{"formula": "NaTlIn2Cl4", "sg": "P2/m", "xc": "PET-OMat-S (machine-learned potential)", "E_form [eV atom⁻¹]": -1.24}